compound, symmetry, theory, remark, energy of mixing from TiO2 and SiO2 in the P42/mnm structure [meV/atom]
TiSiO4, I4_1md, SCAN, doubtful: it includes the strain energy of another functional's geometry, 86.77